Computed values

Hf2NZr (No. 65), (100)-oriented surface, 4.8 Å film by SevenNet-l3i5 (machine-learned potential) => surface formation energy 0.7 J/m^2
BaSrW2O8 (I-4m2), (100) surface, 3.9 Å film by PBEsol => surface formation energy 0.3 J/m^2
tetragonal zircon BiO4V, (100)-oriented surface, 7.3 Å film by LDA (remark: doubtful: it includes the strain energy of another functional's geometry) => surface formation energy 0.5 J/m^2
α-FeSi2, (001)-oriented surface, 10.2 Å film by LDA (remark: doubtful: it includes the strain energy of another functional's geometry) => surface formation energy 2.4 J/m^2